First-principles data

1. amorphous In-Ga-Zn-O (In:Ga:Zn = 1:2:1), O atom (of a hydroxyl; neighbours In at 2.12 Å (which has 6 O), In at 2.31 Å (6 O); H at 0.967 Å; 0.97 Å from the defect) at interstitial H (charge +1; as a hydroxyl; nearest metals In at 2.7 Å, Ga at 2.9 Å, In at 2.9 Å, Ga at 3.2 Å and Ga at 3.3 Å), 1 eV broadening, energy scale calibrated to ZnO's measured peak: LAK with a full core hole on r²SCAN geometries (remark: not checked against measurements; a learned potential made the glass; includes a lasting rearrangement of the glass) O K-edge XAS peak cross-section (1st of 2 peaks) 1.36 Mb, maximum cross-section σ_max of O K-edge absorption peak 2 of 2 0.58 Mb